Simulation summary

At the HSE06 hybrid DFT level, monoclinic HfO2, space group P21/c, with Sc on 12.5% and Nb on 12.5% of cation sites (zero stress, one Hf24Sc4Nb4O64 special quasirandom structure (SQS)) (remark: not checked against measurements) shows a mean electronic dielectric constant of 4.43.
At the DFT (PBEsol) level, vacancy-compensated Er-doped Pca2₁ HfO2, Er on 6.25% of cation sites and vacancies on 1.56% of O sites (zero stress, one Hf30Er2O63 special quasirandom structure (SQS)) (remark: not checked against measurements) shows a mean electronic dielectric constant of 5.07.
At the r2SCAN meta-GGA level, (Al, Mo)-codoped t-ZrO2 (P42/nmc) with dopants on 12.5% and 6.25% of cation sites, respectively (zero stress, one Zr26Al4Mo2O64 special quasirandom structure (SQS)) (remark: not checked against measurements; the tetragonal cell is distorted, and is tetragonal only on average) shows a mean electronic dielectric constant of 4.97.
At the HSE06 hybrid DFT level, orthorhombic Pca2_1 HfO2 with Al and Ti on 12.5% and 6.25% of the cation sites and compensating V_O on 3.12% of the O sites (zero stress, one Hf26Al4Ti2O62 special quasirandom structure (SQS)) (remark: not checked against measurements; the polar phase is strongly distorted) shows a mean electronic dielectric constant of 4.28.